Simulation summary

r²SCAN predicts that an O atom (bonded to 2 In and 2 Ga; 3.66 Å from the defect) at interstitial H (charge +1; as a hydroxyl; nearest metals Ga at 2.5 Å, Ga at 2.7 Å, Ga at 2.7 Å, In at 2.7 Å and Ga at 3.3 Å) in amorphous indium gallium oxide with an atomic In:Ga ratio of 1:2 (remark: not checked against measurements; a learned potential made the glass; without the cell's charged background, about 0.2 eV higher per unit of positive charge; with the core hole its sign may differ) has an initial-state oxygen 1s core-electron binding energy minus its mean value in the film without defects of -0.40 eV and a change in the atom's initial-state O 1s binding energy on introducing the defect of 0.03 eV. harmonic transition-state theory on r2SCAN+rVV10//rev-vdW-DF2 gives the reaction NiCp(NO)* → Ni(cyclo[CCHCHCHCH])(NO)* + H* on Si-terminated NiSi2(111) precovered with 5.2 I per nm² (1.15 nm² cell) (remark: the same calculation in rev-vdW-DF2 missed its lab check on clean surfaces' barriers; may be too fast, as any rise to the separated fragments isn't counted) a common logarithm of the reaction probability per surface collision from the gas phase at 300 °C, layer blocking not included of -6.7.